Simulation summary

Compound; Space group; Case; Method; Remark; Result
the product complex of the gas-phase ligand exchange BHCl2 + BH3 → BH2Cl + BH2Cl; -; singlet; ωB97X-D3(BJ); -; "entropy relative to the separated reactants at 298 K and 1 bar -156.0 J/(mol K); bond length d_B–B of the additional intermolecular bond between the reactants 1.77 Å; Mayer bond order for the extra B-B bond linking the two reactants 0.31; B–H distance for the extra bond between the two reactants 1.33 Å; Mayer bond order (MBO) of the additional B–H bond linking the reactants 0.48; sum of Hirshfeld atomic charges Σq over the fragment from reactant 1 -0.05 e"
amorphous mixed oxide of indium, gallium and zinc in the atomic proportions 1:4:1; -; "O atom (bonded to 3 In; 3.13 Å from the defect) at interstitial H (charge +1; as a hydroxyl; nearest metals Zn at 2.4 Å, In at 2.7 Å, In at 2.8 Å, Zn at 2.9 Å and Ga at 3.2 Å)"; HSE06 on r2SCAN geometries; "such values missed their lab check; a learned potential made the glass; the sign means little, as η is near 1"; electric quadrupole coupling constant C_Q of the O-17 nucleus 3.66 MHz
reaction Co(iPr-dad)2* → Co(iPr-dad)* + iPr-dad* on Co/Si-terminated CoSi(100) precovered with 15.4 Si per nm²; -; 1.56 nm² cell, iPr-dad: 1,4-diisopropyl-1,4-diazabutadiene; optB88-vdW//rev-vdW-DF2; "this method puts whole depositions too far uphill; the surface itself rearranges; an adsorbed state may be short-lived; the layer rearranges into a higher form than its reference, and a lower one may exist; the layer is metastable"; Δ_rE for separately adsorbed species -2.32 eV
reaction of TiI4 with HBr to form TiBrI3 and HI in the gas phase; -; -; ωB97M-V//ωB97X-D3(BJ); this method missed its lab check on activation energies; enthalpy of the singlet transition state relative to the separated reactants at 298 K 58.4 kJ mol⁻¹
MoP; P-6m2; vacancy-mediated migration of Y, Mo sublattice, paired with V_Mo, rich limits at the elemental references or the onset of spontaneous vacancy formation, other compounds not considered; r²SCAN; "this method missed its lab check; a structure wasn't relaxed in its final electronic state; diffusion in real samples may be far faster"; "activation energy of diffusion with equilibrium vacancies, Mo-rich 6.10 eV; activation energy of diffusion with equilibrium vacancies, P-rich 4.69 eV"
N-on-O substitutional defect near the amorphous Al2O3/amorphous In3GaZn2O8 heterointerface; -; a-In3GaZn2O8 side, 6.9 Å from interface 1, local coordination 1 Ga + 1 In + 2 Zn; TASK; "one site in one model; a metastable level in HSE06; the glass itself may hold the carrier; includes a wider rearrangement of the stack; not converged with the cell's size; the same calculation in HSE06 missed its lab check"; "trap energy E_T − E_V for the +3/+2 transition, with respect to the a-In3GaZn2O8 valence band 1.18 eV; trap energy E_T − E_V for the +2/+1 transition, with respect to the a-In3GaZn2O8 valence band 0.88 eV; trap energy E_T − E_V for the +1/0 transition, with respect to the a-In3GaZn2O8 valence band 0.78 eV"
adsorbate-free β-Si3N4(0001); -; "surface Si atom (bonded to 3 N, and to O of the adsorbate; 0.3 Å below the adsorbate-free surface's top heavy atom; Si-N 1.69 to 1.72 Å, Si-adsorbate O 1.74 Å) beside reacted dicobalt hexacarbonyl tert-butylacetylene (split into C12H9Co2O6 (on N and Si) and H (on N)), surface concentration Γ = 0.67 nm⁻²"; HSE06 ΔSCF on r2SCAN+rVV10 geometries; "its lab check passed, but had no case like this; the surface is metastable, as it has a lower form; other products may be lower"; "Si 2p3/2 core ionization energy (relative to the vacuum level of the surface with no adsorbate, calibrated using one experimental peak) 107.79 eV; E_B(Si 2p3/2) − E_B(substrate Si 2p3/2) 0.97 eV"
MgF2; P4_2/mnm; rutile-type, pulled along [110] with all other stress components at zero; r²SCAN; -; "lateral strain in the [001] direction at 1% elongation -0.3 %; lateral strain in the [001] direction at 2.5% elongation -0.7 %; lateral strain in the [001] direction at 5% elongation -1.3 %; lateral strain in the [001] direction at 7.5% elongation -1.8 %"
shorted capacitor of wurtzite Al0.67Sc0.33N (0001) between a platinum (111) bottom electrode and a tungsten (110) top electrode; -; 8 cation planes thick, ordered alloy with zigzag chains of the rarer cation, fcc Pt and bcc W strained to fit the film, abrupt single-domain model, polarized toward the top interface; RPBE on r2SCAN+rVV10 geometries; "the same calculation in HSE06 missed its lab check; an electrode reconstructed"; "conduction-band offset from the electrode Fermi level (P away from the interface) 1.60 eV; E_C − E_F at the interface that the polarisation points towards 1.28 eV; p-type SBH (polarization away from the interface) 1.28 eV; hole Schottky barrier height with polarization pointing toward the interface 1.60 eV"
hexagonal La2O3; P-3m1; vanadium-on-La substitution, M_tot = 1 μ_B at q = +1, M_tot = 2 μ_B at q = 0; r2SCAN + one-dimensional multiphonon theory with HSE06 coupling; "the host also self-traps holes; from an extrapolated curve; such values missed their lab check badly, and real capture can be far faster"; direct MPE hole capture cross section at 300 K (initial charge 0) 1.7e-19 cm²
alpha-GaN; -; S-on-N substitution neighboring a Zn-on-Ga substitution, energetically preferred configuration in each charge state; HSE06; not checked against measurements; "P_min (q = 0), lowest principal value of the elastic dipole tensor P_ij (P > 0 for expansion) 15.7 eV; intermediate eigenvalue of the elastic dipole tensor in charge state 0 (positive for lattice expansion) 16.5 eV; P_1 in the 0 charge state (elastic dipole principal values ordered P_1 ≥ P_2 ≥ P_3, positive for dilatation of the crystal) 17.2 eV"
AlV2C; P6_3/mmc; O in an interstitial position, p(H2O) = p(H2) = 1 bar, assuming no compound formation; PBEsol on rescaled r2SCAN geometries; "not checked against measurements; beyond the dilute limit, so only a formal value"; "common logarithm of the equilibrium O-to-host atom ratio in solid solution at 100 °C 6.9; common logarithm of the equilibrium O-to-host atom ratio in solid solution at 400 °C 2.6; common logarithm of the equilibrium O-to-host atom ratio in solid solution at 800 °C 0.7"
monoclinic ZrO2; P2_1/c; C-on-O substitution, O sublattice position coordinated by 4 Zr atoms, mean separation 2.21 Å, total spin magnetization 1 μB (charge state -1), 0 μB (charge state -2); DD-r2SCAN + one-dimensional multiphonon theory with HSE06 coupling; "one charge is never the lowest (negative U); such values missed their lab check badly, and real capture can be far faster"; electron capture cross section by direct multiphonon emission at 300 K for the defect in charge state -1 3.4e-24 cm²
H_i in a-SnO2; -; structure 1, 156 atoms per cell; HSE06 (relaxed in HSE06); "a learned potential made the glass; not checked against measurements; the RPA puts such levels lower in energy"; "(+1/-1) transition level below the conduction band minimum (most stable site for each charge state, hydride only for charge -1) -1.25 eV; (+1/-1) charge transition level below the conduction band minimum, between the most stable site of each charge state -0.53 eV"
Ge; Fd-3m; ordered alloy with Ti on 1 of 16 Ge sites, neutral Ge15Ti cell of symmetry F-43m; r²SCAN; good to about 1 Å³; solute-induced change in volume ΔV per atom of titanium, referenced to the pure matrix 7.1 Å3
ordered Hf0.5Zr0.5O2; Pc; Al-on-Zr substitution neighboring an Y-on-Hf substitution, polar o-phase, (001) planes stacked Hf/Zr/Hf/Zr, q = -2; r²SCAN; -; "O Bader charge (one atom, 1.0 Å from the defect center) -1.45 e; O Bader charge (one atom, 1.8 Å from the defect center) -1.40 e; O Bader charge (one atom, 2.4 Å from the defect center) -1.34 e; O Bader charge (one atom, 2.7 Å from the defect center) -1.35 e; O Bader charge (one atom, 2.8 Å from the defect center) -1.41 e; O QTAIM charge (single atom, 3.0 Å from the defect centre, lower-valued of 2 site types there) -1.42 e"
polar orthorhombic (Pca21) ZrO2 with Ba on 6.25% of the cation sites and Nb on 12.5% of the cation sites; -; stress-free, one quasi-random Zr26Nb4Ba2O64 cell, lowest unconstrained path found for polarization reversal in 32 formula units; PBEsol; not checked against measurements; polarization reversal barrier 5.5 meV per formula unit
c-BP; -; Cr-on-B substitution, defect charge -1, carrier-phonon scattering not included; r2SCAN + T-matrix and Boltzmann transport; this method missed its lab check on dopants that give free carriers; "defect density required to reduce the lattice thermal conductivity by 10% at 300 K 1.7e+18 per cm³; defect density required to reduce the lattice thermal conductivity by 50% at 300 K 3.8e+19 per cm³"
the aqueous equilibrium [WO3(OH)]⁻ + C4H6O5 ⇌ [WO2(C4H4O5)(OH)]⁻ + H2O; -; ligand, in any protonation state: L-malate; LC-ωPBE-D3(BJ)/SMD//B3LYP-D4 with no outer waters; not checked against measurements, and ωB97M-V/SMD's mean absolute error on binding constants is 9.3 log units; log K value for the reaction at 25 °C 8.5
Al(C2H5)3/Cl-covered γ-TiAl(110) (Al-terminated, 8.8 Cl/nm²); -; cell cross-section 1.37 nm^2; r2SCAN+rVV10//rev-vdW-DF2; "the same calculation in rev-vdW-DF2 missed its lab check on clean surfaces; the surface itself rearranges; the layer rearranges into a lower form than its reference; an adsorbed state may be short-lived; the search may have missed a lower arrangement of the layer; may include a further rebuilding of the surface; the layer is metastable; the slab's lower magnetic state isn't used"; adsorption energy E_ads (negative = bound) -0.71 eV
conversion of surface-bound HCHO to surface-bound CH2 and one O adatom on Ru(0001) with acac preadsorbed at an areal density of 2.5 nm⁻²; -; 1.59 nm² cell, acac: acetylacetonate; optB88-vdW//rev-vdW-DF2; "the same calculation in rev-vdW-DF2 missed its lab check on clean surfaces' barriers; the barrier may be too high, as the path starts above the reactants' lowest state; any barrier to entering the layer is left out"; apparent activation barrier, referenced to the gas-phase reactant -0.24 eV
substitutional B on an Si site at the coincidence interface between tetragonal MoSi2(110) and O-terminated α-quartz SiO2(0001); -; 1.59 nm² of interface per solute atom, surface cell ratio 9:7, relative rotation 19°, residual SiO2 strain 4.4% / 4%; RPBE; "not checked against measurements; an idealized interface, with no sites tried inside the SiO2; the partner has distorted; the solute relaxes over 1 Å off that site"; solute binding energy at the most stable site relative to a substitutional site in bulk MoSi2, negative if bound -1.51 eV
zinc-blende ZnTe; -; C-on-Te substitution, charge -2, defect conc. 1E20 cm-3, w/o free-carrier scattering; PBEsol (partly with r2SCAN force constants) + T-matrix and Boltzmann transport; "the same calculation in r2SCAN missed its lab check on dopants that give free carriers; the defect's scattering is probably a little low"; "average phonon-defect scattering rate at 0.5 THz due to force-constant changes only 0.088 ns⁻¹; average phonon-defect scattering rate at 1 THz due to force-constant changes only 2.2 ns⁻¹; average phonon-defect scattering rate at 1.5 THz due to force-constant changes only 42 ns⁻¹; average phonon-defect scattering rate at 2 THz due to force-constant changes only 77 ns⁻¹"
6-cation-layer unsupported (101) slab of anatase TiO2 (space group I41/amd); -; 2 × 1 lateral supercell, no passivation, Sm_Ti ×2 and V_O ×1 per 39 Å² cell, dopants in the outermost cation plane; r2SCAN+rVV10; this method missed its lab check; E_seg (vs. film center, < 0 favorable) -0.372 eV per Sm
a-GaZnO (Ga:Zn = 1:5); -; "O atom (bonded to 1 Ga and 3 Zn; 3.53 Å from the defect) at an O vacancy with one H 2.3 Å away (charge -1; as H on metal; the missing O was bonded to 1 Ga and 3 Zn; the metals nearest to the vacant site are Zn at 1.3 Å, Ga at 1.5 Å, Zn at 2.0 Å, Zn at 2.4 Å and Zn at 3.5 Å)"; r²SCAN; "such values missed their lab check; a learned potential made the glass; metals trap two of the electrons, and in HSE06 such forms are almost never as stable as charge +1"; "electric quadrupole coupling constant C_Q of the O-17 nucleus 1.89 MHz; asymmetry η_Q of the quadrupole coupling tensor 0.12"
decomposition of surface-bound BH3 to surface-bound BH2 and H on Mo(321) with 7.2 coadsorbed Cl atoms per nm²; -; cell cross-section 1.11 nm^2; rev-vdW-DF2; "not checked against measurements; the layer rearranges into a higher form than its reference, and a lower one may exist"; Δ_rE for separately adsorbed species -0.52 eV
Ge adatom defect in free-standing monolayer MoSe2 (2H phase); -; -; rev-vdW-DF2; -; stable charge state at midgap Fermi level 0.00 e
GaInZnO4; R3m; B-on-In substitution, ordered model, defect charge +3, 1 unpaired electron, B relaxed off-centre, carriers not scattering phonons, 1·10²⁰ defects/cm³; r2SCAN + T-matrix and Boltzmann transport; "this method missed its lab check on dopants that give free carriers; the defect's scattering is probably a little low; leaves out scattering by the defect's spin or reorientation; the real, disordered material conducts heat much less well"; "avg. phonon-defect relaxation rate 1/τ_def (f = 0.5 THz) 0.28 ns⁻¹; avg. phonon-defect relaxation rate 1/τ_def (f = 1 THz) 4.4 ns⁻¹; avg. phonon-defect relaxation rate 1/τ_def (f = 1.5 THz) 21 ns⁻¹; avg. phonon-defect relaxation rate 1/τ_def (f = 2 THz) 84 ns⁻¹; avg. phonon-defect relaxation rate 1/τ_def (f = 3 THz) 110 ns⁻¹; avg. phonon-defect relaxation rate 1/τ_def (f = 4 THz) 150 ns⁻¹"
clean C54-TiSi2(001); -; "C atom (in C3CoO3; bonded to O and Co, and to Ti of the surface; one of 2 alike) of reacted Co(CO)3(NO) (split into C3CoO3 (on Si and Ti), N (on Si and Ti) and O (on Si and Ti)), surface concentration Γ = 0.64 nm⁻²"; r2SCAN on r2SCAN+rVV10 geometries; "the thin slab distorts; the surface is metastable, as it has a lower form; other products may be lower"; "Q_Bader of C (ground state) 0.84 e; net Bader charge of the core-ionized carbon atom, core-hole charge included 0.18 e; increase in the adsorbate's Bader electron population with the core hole (an overestimate of the charge transfer) 0.93; highest minus lowest initial-state C 1s core-level shift (CLS) among like atoms 0.15 eV"
(101)-oriented alpha-cristobalite SiO2 with 4.9 Q3 Si-OH surface sites per nm²; -; band of the C-H stretch of CH bonded to two C and Hf (5 modes per cell) at the reacting site before the step O-Hf(C5H5)(OH)2* + H2O → O-Hf(OH)3* + CpH (earlier: HfCp(NMe2)3 binds at O-H and loses NMe2 as HNMe2, then H2O replaces the grafted group's NMe2 with OH, releasing HNMe2 (twice)), supercell cross-section 1.6 nm²; r2SCAN+rVV10; not checked against measurements; IR intensity per cell with the field normal to the surface 0.4 km/mol
decomposition of *CH3NC(CH3)NCH2 to *CH3NC(CH3)N and *CH2 over ScSi(010) terminated by both Sc and Si (lattice constants c < a < b); -; -; harmonic transition-state theory on rev-vdW-DF2; this method missed its lab check on barriers; "decadic logarithm of the forward rate coefficient in s⁻¹ at 200 °C 0.5; decadic logarithm of the forward rate coefficient in s⁻¹ at 300 °C 2.9; decadic logarithm of the forward rate coefficient in s⁻¹ at 400 °C 4.5; log₁₀(k_−1/s⁻¹), reverse step, per site with θ = 1 for each reacting adsorbate, T = 300 °C 0.2; reactive sticking coefficient at 300 °C (log10) 0.0"
CH2CCH on the Al-terminated (100) surface of NiAl; -; -; rev-vdW-DF2; this method missed its lab check; formation energy relative to CH4(g) and H2(g) 2.22 eV